Simulation summary

Formula, Symmetry, Case, Functional, Result
trigonal Mg₂Ga₂Te₅, P-3m1, -, r2SCAN+rVV10, electron affinity EEA of the free-standing monolayer 4.10 eV; layer thickness between outermost atomic planes 13.87 Å; layer strain upon isolation from the bulk 0.0 %; center-to-center distance between adjacent layers in the bulk 17.34 Å; closest atomic contact between neighboring layers 4.24 Å
tetragonal AuAlTe₂, P4₂/m, "V_Au, in the growth that favours it most", r2SCAN+rVV10 with HSE06 band edges, defect formation energy E^f for a mid-gap Fermi level 0.38 eV